First-principles data

formula & symmetry & case & method & remark & result \\
\hline
PtTi$_{2}$S$_{3}$Se$_{3}$ & P3m1 & lattice parameters set to PtZr$_{2}$S$_{3}$Se$_{3}$ values & r²SCAN+rVV10 & - & ⟨d$_{NN}$⟩ 2.496 angstrom; average of the 6 shortest interatomic distances from the Ti site 2.540 angstrom \\
C11b Ti$_{2}$Pd & - & - & PET-OMAD-S (machine-learned potential) & - & bulk modulus K 137 GPa \\
TiIrCoAl & F$\bar{4}$3m & - & r²SCAN & - & cell parameter a 5.992 angstrom; ρ 10.07 g/cc; ⟨d$_{NN}$⟩ 2.595 angstrom; minimum distance from Ti to its nearest neighbors 2.595 angstrom; longest Ti bond length in the first coordination shell 2.595 angstrom \\
PtRh$_{2}$Cd & Cmmm & - & PBEsol+DMFT & - & largest paramagnetic-state d-shell local moment at long times 0.143 μ_B; maximum short-time (τ = 0) d-shell moment 1.214 μ_B; mass enhancement factor 1.197 \\
Ru4NiPd3Si4 & I-42m & - & HSE & doubtful & average volume per atom 14 Å³ per atom \\
Hf$_{2}$SnVO$_{8}$ & Cmm2 & - & LDA+U & - & net spin moment 0.1 Bohr magnetons per atom \\
B2 TiCo & Pm-3m & +3% biaxial strain in the (110) plane, other dimensions held & PBEsol+DMFT & - & largest paramagnetic-state d-shell local moment at long times 0.556 μ_B; maximum short-time (τ = 0) d-shell moment 1.630 μ_B; mass enhancement factor 1.825 \\
Ba$_{2}$SrMn$_{2}$O$_{8}$ & R$\bar{3}$m & (0001) in-plane biaxial strain of +1.5% & HSE & - & average volume per atom 15 Å³ per atom \\
Ca$_{2}$Pd$_{2}$Si & Immm & - & GGA-PBEsol & - & average volume per atom 20 Å³ per atom \\
PtTeClF & P$\bar{1}$ & - & rVV10 & - & average volume per atom 21 Å³ per atom \\
Nb$_{5}$Pt & Cmmm & - & GGA-PBEsol & - & formation energy -0.3 eV/atom \\
BaCaF2 & R-3m & - & GGA-PBEsol & - & G$_{VRH}$ 17.82 GPa; E$_{Hill}$ 46.70 GPa; elastic constant C$_{11}$ 65.66 GPa; elastic constant C$_{12}$ 29.40 GPa; elastic constant C$_{13}$ 27.20 GPa; elastic constant C$_{33}$ 70.14 GPa \\